Calculated properties

According to r2SCAN+SOC, Zr2ON2 [Cm, #8] has a spin splitting of the valence band of 0.00 meV and a SOC-induced conduction-band spin splitting of 0.00 meV.
At the DFT (r2SCAN) level, ScTiGa [P4/nmm] shows a rigidity modulus of 45.5 GPa, a tensile modulus of 117 GPa, a Poisson coefficient of 0.28, a mass per unit volume of 4.71 g/cm³, a bulk modulus of 90.5 GPa and an elastic anisotropy index Aᵁ of 3.7.
According to DFT (r2SCAN), BiBO3 [R-3c, #167] has a mean Bader effective charge Q_B of Bi of 2.08 e, a mean Bader effective charge Q_B of B of 2.40 e and a mean Bader effective charge Q_B of O of -1.50 e.
At the DFT (r2SCAN) level, MgCdS2 [P-4m2, #115] shows a conduction-band effective mass parallel to the ab plane of 0.24 m_e and an electron mass parallel to the c-axis of 0.25 m_e.